When Al on Hf's site next to interstitial Cu in monoclinic HfO2 (space group P21/c) (charge +1, spin 1/2, about C1 symmetry, nucleus: Cu with 5 O at 1.90 to 2.30 Å, 1 Al at 2.49 Å and 1 Hf at 2.69 Å, part of the defect and with the most spin) is calculated with PBEsol on HSE06 geometries, the net spin within the atom's Voronoi cell is 0.530 electrons.
We ran DD-PBE0 on HSE06 geometries on the complex formed by a substitutional Sc impurity at the Si site and a C self-interstitial (Sc_Si–Cᵢ) in 4H-SiC (4H polytype, charge 0, spin 1/2, on the quasi-cubic site of Si, about Cs symmetry, nucleus: Si with 4 C at 1.75 to 1.86 Å, 2.82 Å from the atom with the most spin) and found that its net spin within the atom's Voronoi cell is 0.055 electrons.